DFT results

An O atom (neighbours Zn at 1.90 Å (which has 4 O), Zn at 1.97 Å (4 O), Zn at 2.01 Å (4 O), In at 2.27 Å (6 O)) in amorphous InGaZnO$_{4}$ generated with a cooling rate of 270 K/ps (defect-free, melt-quenched sample 3) was studied in DFT-r2SCAN (remark: not checked against measurements; a learned potential made the glass), where its initial-state O 1s core-level binding energy shift relative to the O average in the defect-free film equals 0.32 eV.